DFT results

Crystal & Case & Functional & Remark & E(separated products) − E(separated reactants) [eV] \\
\hline
amorphous HfO2 with 6.7 OH per nm² & reaction O-H* + Mo(NMe2)4 → O-Mo(NMe2)3* + HNMe2 (Mo(NMe2)4 = tetrakis(dimethylamido)molybdenum), 1.19 nm² cell & optB88-vdW//r2SCAN+rVV10 & not checked against measurements; one patch of a glass that a learned potential made & -1.08 \\